Computed values

When a Zn atom (with a share of the trapped electrons; neighbours O at 1.99, 2.00 and 2.04 Å; nearest metal Zn at 2.35 Å; 2.98 Å from the defect) at an O vacancy holding one H (charge -1; as H on metal; the missing O was bonded to 1 In, 2 Ga and 1 Zn; nearest metals Ga at 1.9 Å, Ga at 2.2 Å, In at 2.3 Å, Ga at 2.9 Å and Zn at 3.0 Å) in low-density amorphous structure of InGaZnO4 at 4.75 grams per cubic centimetre is calculated with LAK ΔSCF on r²SCAN geometries (remark: not checked against measurements; a learned potential made the glass; metals trap two of the electrons, and in HSE06 such forms are almost never as stable as charge +1; without the cell's charged background, about 0.2 eV higher per unit of positive charge), the Zn 2p chemical shift in binding energy, referenced to the average of all Zn sites in the defect-free film is -0.18 eV.